DFT results

clean (110) surface of tungsten, reaction PhPO3H2 → C6H6O3P* + H* (by C-H scission; PhPO3H2 = phenylphosphonic acid), 1.13 nm² cell
functional: r2SCAN+rVV10
C–H separation at the saddle point for the bond that breaks: 1.67 Å
lower bound on the saddle-point imaginary frequency: 1136 cm-1

clean (111) surface of copper, reaction AlEt3 → C6H14Al* + H* (by C-H scission; AlEt3 = triethylaluminium), 0.88 nm² cell
functional: r2SCAN+rVV10
remark: crowded by its periodic images
C–H separation at the saddle point for the bond that breaks: 2.58 Å
lower bound on the saddle-point imaginary frequency: 496 cm-1
zero-point vibrational energy (ZPVE) correction to the transition-state energy vs separated reactants: -0.20 eV

otherwise H-covered Ge(110), reaction SiH2CH3* → SiH* + CH4(g) (elimination from an adsorbed fragment; the group's CH3 leaves with one of its own H atoms) at two bonded surface atoms (Ge-SiH2CH3 and Ge-H), 1.36 nm² cell
functional: r2SCAN+rVV10
TS distance between the C and H atoms that become bonded: 1.52 Å
R(Si-C) in the transition-state geometry, bond broken: 2.28 Å
R(Si-H) in the transition-state geometry, bond broken: 1.52 Å
minimum possible magnitude of the imaginary frequency at the saddle point: 1176 cm-1

H/In0.25Ga0.75N(0001), with the reaction site excluded from the H coverage, reaction CH3* + H* → CH4(g) (recombinative desorption) at two neighbouring top atoms (Ga-CH3 and Ga-H), H on three top atoms in four, 1.11 nm² cell
functional: r2SCAN+rVV10
remark: one random arrangement of the alloy
TS distance between the C and H atoms that become bonded: 1.36 Å
R(Ga-C) in the transition-state geometry, bond broken: 2.20 Å
R(Ga-H) in the transition-state geometry, bond broken: 1.94 Å
minimum possible magnitude of the imaginary frequency at the saddle point: 1145 cm-1